| Compound | Symmetry | Method | Formation enthalpy [eV atom⁻¹] | experimental value |
|---|---|---|---|---|
| BaSrOI2 | Ima2 | r²SCAN+rVV10 | -2.5 | - |
| MnSO4 | Cc | DFT-PBE | -1.4 | MnSO4 (Cmcm): formation enthalpy = -254.6 kcal/mol (298 K, evaluated from literature data) |
| Pu2C3-type Ce2C3 | - | DFT (r2SCAN) | -0.4 | formation enthalpy = -42.2 kcal/mol (298 K) |
| NbNiGa | F-43m | DFT (r2SCAN) | -0.4 | - |
| NaCr2F6 | C2/c | DFT (r2SCAN) | -2.9 | - |
| MnCoSb2 | P-3m1 | r²SCAN+rVV10 | -0.2 | - |
| KBaBi | Pnma | r²SCAN+rVV10 | -0.9 | - |
| Sc2Fe2Ir4B | P4/mmm | DFT (r2SCAN) | -0.5 | - |